Computed values

formula; space group; method; result
NiMo12Si3; No. 47; r2SCAN+rVV10; "spectral bandwidth of optical hyperbolicity 0.00 eV; C*ab 0.0; L* colour parameter 82; a* (CIE 1976 L*a*b*) 0.00; CIE 1976 colour parameter b* 0.0; minimum plasma energy over polarizations 2.66 eV"
VTi5C3; No. 12; r²SCAN; "spectral bandwidth of optical hyperbolicity 0.00 eV; C*ab 1; L* colour parameter 74; a* (CIE 1976 L*a*b*) -1; CIE 1976 colour parameter b* 0.0; minimum plasma energy over polarizations 2.81 eV"
Co3Ni13; Amm2; r2SCAN+rVV10; "spectral bandwidth of optical hyperbolicity 0.00 eV; C*ab 2; L* colour parameter 87; a* (CIE 1976 L*a*b*) -1; CIE 1976 colour parameter b* 2; minimum plasma energy over polarizations 6.01 eV"
Lu4Ru7Ge6; Im-3m; r²SCAN; "spectral bandwidth of optical hyperbolicity 0.00 eV; C*ab 6; L* colour parameter 78; a* (CIE 1976 L*a*b*) 1; CIE 1976 colour parameter b* 6; minimum plasma energy over polarizations 2.29 eV"
Ga2Mn; No. 123; r²SCAN; "spectral bandwidth of optical hyperbolicity 0.00 eV; C*ab 8; L* colour parameter 72; a* (CIE 1976 L*a*b*) 0.00; CIE 1976 colour parameter b* -8; minimum plasma energy over polarizations 4.03 eV"
V4SiC2; No. 63; r²SCAN; "spectral bandwidth of optical hyperbolicity 0.00 eV; C*ab 7; L* colour parameter 78; a* (CIE 1976 L*a*b*) 1; CIE 1976 colour parameter b* 7; minimum plasma energy over polarizations 2.52 eV"
ReCrO4; No. 12; r2SCAN+rVV10; "spectral bandwidth of optical hyperbolicity 0.00 eV; C*ab 10; L* colour parameter 60; a* (CIE 1976 L*a*b*) 4; CIE 1976 colour parameter b* 9; integrated solar absorptance A_sol of an optically flat surface 68 %"
B2 CaCd; Pm-3m; r²SCAN; "spectral bandwidth of optical hyperbolicity 0.00 eV; C*ab 12; L* colour parameter 75.2; a* (CIE 1976 L*a*b*) -10; CIE 1976 colour parameter b* -7; minimum plasma energy over polarizations 6.48 eV"
Ba2Cd3In; Cm; r2SCAN+rVV10; "spectral bandwidth of optical hyperbolicity 0.00 eV; C*ab 7; L* colour parameter 78.7; a* (CIE 1976 L*a*b*) 3; CIE 1976 colour parameter b* 7; minimum plasma energy over polarizations 2.37 eV"
Pd2SmGe; No. 62; r²SCAN; "spectral bandwidth of optical hyperbolicity 0.00 eV; C*ab 9; L* colour parameter 78; a* (CIE 1976 L*a*b*) -2; CIE 1976 colour parameter b* 8; minimum plasma energy over polarizations 1.75 eV"
NiVSi; No. 62; r²SCAN; "spectral bandwidth of optical hyperbolicity 0.00 eV; C*ab 2; L* colour parameter 77; a* (CIE 1976 L*a*b*) -1; CIE 1976 colour parameter b* 1; integrated solar absorptance A_sol of an optically flat surface 46 %"
Ho5TlTe4; No. 87; r²SCAN; "spectral bandwidth of optical hyperbolicity 0.00 eV; C*ab 8; L* colour parameter 67.9; a* (CIE 1976 L*a*b*) 0.00; CIE 1976 colour parameter b* 8; minimum plasma energy over polarizations 3.39 eV"
AuCu3-type Pd3Lu; -; r²SCAN; "spectral bandwidth of optical hyperbolicity 0.00 eV; C*ab 10; L* colour parameter 74; a* (CIE 1976 L*a*b*) -3; CIE 1976 colour parameter b* -9; minimum plasma energy over polarizations 4.95 eV"
PbHgSe; Cmme; r2SCAN+rVV10; "spectral bandwidth of optical hyperbolicity 0.00 eV; C*ab 10; L* colour parameter 75; a* (CIE 1976 L*a*b*) 1; CIE 1976 colour parameter b* -10; minimum plasma energy over polarizations 2.23 eV"
Au7Y3Si4; No. 12; r²SCAN; "spectral bandwidth of optical hyperbolicity 0.00 eV; C*ab 2.2; L* colour parameter 79; a* (CIE 1976 L*a*b*) -1; CIE 1976 colour parameter b* 2; minimum plasma energy over polarizations 2.98 eV"
Ni12Li2P7; No. 174; r2SCAN+rVV10; "spectral bandwidth of optical hyperbolicity 0.00 eV; C*ab 8; L* colour parameter 78; a* (CIE 1976 L*a*b*) -3; CIE 1976 colour parameter b* 7; minimum plasma energy over polarizations 2.32 eV"
Ca2LaCu6; P6/mmm; r²SCAN; "spectral bandwidth of optical hyperbolicity 0.00 eV; C*ab 10; L* colour parameter 79.6; a* (CIE 1976 L*a*b*) 7; CIE 1976 colour parameter b* 7; minimum plasma energy over polarizations 4.03 eV"
Bi2Ge3Te6; No. 160; r²SCAN; "spectral bandwidth of optical hyperbolicity 0.00 eV; C*ab 4; L* colour parameter 88; a* (CIE 1976 L*a*b*) -1; CIE 1976 colour parameter b* -3; integrated solar absorptance A_sol of an optically flat surface 32 %"
Ag2Te3; No. 43; r2SCAN+rVV10; "spectral bandwidth of optical hyperbolicity 0.00 eV; C*ab 3; L* colour parameter 76.8; a* (CIE 1976 L*a*b*) 1; CIE 1976 colour parameter b* 3; minimum plasma energy over polarizations 1.94 eV"
Cu2AgSbTe4; No. 121; r2SCAN+rVV10; "spectral bandwidth of optical hyperbolicity 0.00 eV; C*ab 7; L* colour parameter 70; a* (CIE 1976 L*a*b*) -2; CIE 1976 colour parameter b* 7; integrated solar absorptance A_sol of an optically flat surface 62 %"
LaMg2Ni9; R-3m; r²SCAN; "spectral bandwidth of optical hyperbolicity 0.00 eV; C*ab 4; L* colour parameter 83.2; a* (CIE 1976 L*a*b*) -1; CIE 1976 colour parameter b* 3; minimum plasma energy over polarizations 2.75 eV"
TcTa4; No. 87; r²SCAN; "spectral bandwidth of optical hyperbolicity 0.00 eV; C*ab 2; L* colour parameter 77.8; a* (CIE 1976 L*a*b*) 2; CIE 1976 colour parameter b* 1; minimum plasma energy over polarizations 5.25 eV"
PtScGe; No. 62; r²SCAN; "spectral bandwidth of optical hyperbolicity 0.00 eV; C*ab 2; L* colour parameter 71; a* (CIE 1976 L*a*b*) 2; CIE 1976 colour parameter b* -1; minimum plasma energy over polarizations 3.42 eV"
HfTeS; No. 156; r2SCAN+rVV10; "spectral bandwidth of optical hyperbolicity 0.00 eV; C*ab 23; L* colour parameter 73; a* (CIE 1976 L*a*b*) 2; CIE 1976 colour parameter b* 23; integrated solar absorptance A_sol of an optically flat surface 59 %"